DFT results

Within transition-state theory on ωB97M(2)//PBE0-D3(BJ), the gas-phase reaction GaCl2(NEt2) → GaHCl2 + EtN=CHMe (remark: not checked against measurements) is found to have a log10 of the high-pressure rate constant in s⁻¹ (200 °C) of -5.2, a log10 of the high-pressure rate constant in s⁻¹ (300 °C) of -2.0 and a log10 of the high-pressure rate constant in s⁻¹ (400 °C) of 0.3.

Within one-shot HSE06 on r2SCAN+rVV10 orbitals and geometries, the 6-cation-layer brookite TiO₂(100) slab in vacuum (each surface loses 1 O per 28 Å² cell and gains 2 Cl per O lost, hkl referred to a 9.2 × 5.4 × 5.1 Å cell) (remark: not checked against measurements; one-shot gaps come out too wide in this compound; the k-mesh can miss a band edge) is found to have an electron affinity (from the bulk band edge, mean of both faces) of 5.05 eV.

An oxygen divacancy in monoclinic hafnium oxide in P2₁/c (charge -1, spin 1/2, on the O site with 4 Hf at a mean 2.20 Å and the O site with 4 Hf at a mean 2.20 Å, about Ci symmetry, nucleus: Hf with 6 O at 2.05 to 2.26 Å, 3.42 Å from the atom with the most spin, mean of 2 alike) was studied in HSE06, where its net spin on the atom (in its Voronoi cell) equals 0.018 electrons, its net p spin on the atom (in its PAW sphere) equals 0.001 electrons and its net d spin on the atom (in its PAW sphere) equals 0.009 electrons.

Within optB88-vdW//rev-vdW-DF2, the reaction Ni(CH2CHCH2)2(g) + 2 SiH3CH3(g) → NiSi2(s) + 2 CH3CHCH2(g) + H2(g) + 2 CH4(g) (remark: this method missed its lab check, putting depositions too far uphill) is found to have an electronic reaction energy of -3.26 eV, a reaction free energy with each gas at 1 bar (200 °C) of -4.18 eV, a reaction free energy with each gas at 1 bar (300 °C) of -4.41 eV and a reaction free energy with each gas at 1 bar (400 °C) of -4.64 eV.

HNMe2 adsorbed on hydroxylated bixbyite In2O3(111), with 3.4 bridging OH per nm² (molecular adsorbate, areal density 0.56 nm⁻²) was studied in RPBE-D3//r2SCAN+rVV10 (remark: not checked against measurements), where its adsorption energy (negative if bound) equals -1.11 eV.

A Si atom (bonded to 1 H at 1.49 Å and 3 Si at 2.34 to 2.39 Å; 0.9 Å into the Si from the interface) in a stack of SiO₂-on-silicon system with (001) substrate orientation was studied in HSE06 ΔSCF (remark: atoms' shifts narrowly missed their lab check; one small model of the interface; the frozen core made Si's shifts 12% too large in test molecules), where its core-level Si 2p binding-energy shift (relative to the mean line inside the Si) equals 0.36 eV.

SiBr₄ adsorbate on NbSi₂(101̄2), Si-terminated was studied in rev-vdW-DF2 (remark: this method missed its lab check), where its adsorption energy (negative if bound) equals -0.51 eV and its formation energy (against HBr(g), SiH4(g) and H2(g)) equals -3.50 eV.

a single N atom on a pristine freestanding hexagonal SiO₂ bilayer was studied in r2SCAN+rVV10 (remark: r2SCAN+rVV10 missed the one such barrier measured; the atom probably desorbs more easily than it passes), where its barrier to pass through the sheet from where it lands equals 0.29 eV.

An N atom (in C11H24N3Zr; bonded to 2 C and Zr; N-C 1.44 to 1.45 Å, N-Zr 2.04 Å) of reacted ZrCp(NMe2)3 (turned into C11H24N3Zr (with H from the slab, on O)) on amorphous SiO₂ surface at a coverage of 4.1 OH per nm² (adsorption density 0.69 nm⁻²) was studied in HSE06 ΔSCF on r2SCAN+rVV10 geometries (remark: its lab check passed, but had no case like this; one small patch, and a learned potential made the glass; the surface is metastable, as it has a lower form; other products may be lower), where its core-level N 1s binding energy (from the vacuum level of the adsorbate-free surface, calibrated to one measured line) equals 402.97 eV.

Within LAK ΔSCF on r2SCAN geometries, an O atom (bonded to 4 Zr at 2.06 to 2.53 Å; 4.1 Å into the amorphous ZrO2 from the electrode's outer plane) in a stack of a-ZrO₂ between two TiN(001) contacts (5.2 extra O/nm²) (remark: atoms' shifts narrowly missed their lab check; one small model of the interface; the oxide's binding energies are probably too high) is found to have a core-level O 1s binding energy (from the Fermi level, calibrated to one measured line) of 530.16 eV.

Within HSE06, substitutional vanadium on the Ga site in IGZO in P2/m (cation-ordered structure, total magnetic moment 0 μB for q = +2 and 1 μB for q = +1) is found to have a mass-weighted displacement ΔQ between the charge states (+2/+1) of 2.52 amu^½ Å and a largest displacement of an atom between the charge states (+2/+1) of 0.14 Å.

Within ωB97M-V//ωB97X-D3(BJ), gaseous TaOBr⁻ (anion of: bromooxotantalum) is found to have a ground-state spin multiplicity of 2.

Within HSE06, substitutional Co on the C site in 4H-silicon carbide in P6₃mc (Wyckoff site 2a, coordination number 4 with Si ligands, mean distance 1.89 Å, each chemical potential equal to the energy per atom of the pure element) (remark: a hybrid suits this metal reservoir poorly; not checked against measurements) is found to have a formation energy with Fermi level in mid gap of 4.61 eV, a most stable charge with Fermi level in mid gap of 1 e, a formation energy with Fermi level at valence band top (charge +2) of 2.29 eV, a formation energy with Fermi level at valence band top (charge +1) of 3.04 eV, a formation energy with Fermi level at valence band top (charge 0) of 5.32 eV and a formation energy with Fermi level at valence band top (charge -1) of 7.81 eV.

Ba:HfO₂ in the antipolar Pbca phase, 3.12 cation% Ba, with compensating V_O on 1.56% of O sites (epitaxially strained to the (111) plane of the polar phase at -2% biaxial strain, in its own lowest-energy orientation, single Hf₃₁BaO₆₃ SQS) was studied in r2SCAN+rVV10 (remark: not checked against measurements), where its shortest edge of the pseudocubic cell equals 4.967 Å, its middle edge of the pseudocubic cell equals 5.047 Å and its longest edge of the pseudocubic cell equals 5.205 Å.

substitutional N at the O site in a-InGaZnO with In:Ga:Zn = 5:1:3 (O site, original bond lengths 1.88 Å (Ga) and 2.16, 2.18, 2.23 Å (In)) was studied in r2SCAN (remark: a learned potential made the glass; not checked against measurements, and a related check on crystals missed; one site in one model), where its transition level above valence band (+1/-1) equals 0.64 eV.

Within rev-vdW-DF2, ring opening of adsorbed cyclo[CCHCHCHCHCH] to CHCHCHCCHCH* on Ru(101̄1) is found to have a C-C distance in the transition state (breaking bond) of 1.96 Å, a magnitude of the transition state's imaginary frequency (rigid slab) of 358 cm-1, a net Bader charge on the adsorbate in the transition state of -0.89 e and a zero-point correction to the forward barrier of -0.09 eV.

Within ωB97M-V//ωB97X-D3(BJ), gaseous BaI (name: barium monoiodide) (remark: the ion may have a lower form; the neutral has a lower form) is found to have a change in the cation's energy on relaxing from the neutral's geometry of 0.08 eV.

the gas-phase reaction MoOCl3 + H2 → Mo(O)HCl2 + HCl was studied in transition-state theory on PBE0-D3(BJ) (remark: not checked against measurements), where its log10 of the rate per molecule in s⁻¹ under 100 Pa of the co-reactant (200 °C) equals -6.3, its log10 of the rate per molecule in s⁻¹ under 100 Pa of the co-reactant (300 °C) equals -4.5 and its log10 of the rate per molecule in s⁻¹ under 100 Pa of the co-reactant (400 °C) equals -3.2.

gaseous Hf(OMe)4(OH2) (name: aquatetramethoxohafnium) was studied in binary-encounter-Bethe (BEB) theory on Hartree-Fock orbitals with an ωB97M-V threshold (remark: not checked against measurements; Hartree-Fock's electronic state may differ from DFT's), where its total electron-impact ionization cross section at 70 eV equals 23.1 Å², its total electron-impact ionization cross section at 100 eV equals 23.2 Å², its total electron-impact ionization cross section at 200 eV equals 19.4 Å², its total electron-impact ionization cross section at 500 eV equals 11.8 Å² and its total electron-impact ionization cross section at 1000 eV equals 7.28 Å².

the reaction cyclo[C(CHC)CHCHCHCHCH]* → cyclo[C(CC)CHCHCHCHCH]* + H* on Mo(111) was studied in optB88-vdW//rev-vdW-DF2 (remark: not checked against measurements), where its reaction energy (each species adsorbed separately) equals -0.06 eV.

a substitutional nitrogen impurity (N_O) in an amorphous oxide of In and Ga in the atomic ratio 2:1 (O site, original bond lengths 1.90 Å (Ga) and 2.14, 2.20, 2.43 Å (In)) was studied in HSE06 (remark: a learned potential made the glass; not checked against measurements, and a related check on crystals missed; the RPA puts such levels lower in energy; one site in one model), where its transition level below conduction band (+1/-1) equals 0.58 eV.

Within PBE0-D3(BJ)//ωB97X-D3(BJ), the electron-impact fragmentation of SeOF₄ gas into the cation SeOF₃⁺ and the atomic anion F⁻ (remark: not checked against measurements) is found to have a thermochemical threshold energy at 0 K of 10.02 eV.

A vacancy of O in rhombohedral LaAlO3 in R-3c (charge +2, atom: Al with 5 O at 1.77 to 1.86 Å, 2.1 Å from the defect) was studied in r2SCAN ΔSCF (remark: such values missed their lab check, which had only other elements), where its core-level Al 2p binding-energy shift (relative to the perfect crystal) equals 0.26 eV, its initial-state part of the Al 2p shift (relative to the perfect crystal) equals 0.28 eV and its final-state (screening) part of the Al 2p shift (relative to the perfect crystal) equals -0.02 eV.

Within HSE06, w-AlN:Nd with Nd at 4.17% of cation sites (fully relaxed, single Al₄₆Nd₂N₄₈ SQS, single domain) (remark: the same calculation in r2SCAN+rVV10 missed its lab check) is found to have a piezoelectric constant d33 of 5.9 pm/V, a piezoelectric constant d31 of -2.4 pm/V, a piezoelectric constant d15 of -3.4 pm/V and a piezoelectric constant d33,f of a clamped film (along c) of 4.33 pm/V.